According to r2SCAN+rVV10 with dielectric-dependent hybrid r2SCAN band edges, Fd-3m Ge(110) on F-43m GaP(110) (remark: this method missed its lab check) has a conduction offset (film less substrate) of -0.52 eV. As measured, the interface of Ge with GaP has a conduction band offset of 0.77 eV (GaP's edge is the higher, (110) face, amorphous Ge on GaP(110), photoemission).

At the r2SCAN+rVV10 with HSE06 band edges level, the P-3c1 Mg<sub>4</sub>Nb<sub>2</sub>O<sub>9</sub>(0001)/R-3m GST124(0001) heterojunction (remark: this method missed its lab check) shows a conduction offset (film less substrate) of 4.16 eV.

According to r2SCAN+rVV10 with HSE06 band edges, the Fm-3m lead telluride (110)/P6<sub>3</sub>mc beryllium oxide (11-20) heterojunction (remark: this method missed its lab check) has a conduction offset (film less substrate) of -5.57 eV.

At the r2SCAN+rVV10 with HSE06 band edges level, the Pnma bismuth sulfide (100)/Immm RbO(011) heterojunction shows a conduction offset (film less substrate) of -3.18 eV.

According to r2SCAN+rVV10 with HSE06 band edges, the Fm-3m lead sulfide (100)/P4/nmm lanthanum fluorosulfide (001) heterojunction (remark: this method missed its lab check) has a conduction offset (film less substrate) of -0.31 eV.

According to r2SCAN+rVV10 with HSE06 band edges, the F-43m gallium nitride (111)B/F-43m silicon carbide (111)A heterojunction, coincidence cell 4 (remark: not checked against measurements) has a conduction offset (film less substrate) of -0.55 eV. In experiments on the interface of SiC with GaN, the conduction band offset is 0.62 eV (in size, on 6H-SiC, type-II).

At the r2SCAN+rVV10 with HSE06 band edges level, the C2/c Bi<sub>2</sub>Se<sub>3</sub>O<sub>10</sub>(100)/Fm-3m lead sulfide (111) heterojunction (remark: this method missed its lab check) shows a conduction offset (film less substrate) of -0.25 eV.

At the r2SCAN+rVV10 with HSE06 band edges level, the Fm-3m argon(100)/P4/nmm lead chlorofluoride (001) heterojunction (remark: this method missed its lab check) shows a conduction offset (film less substrate) of 3.37 eV.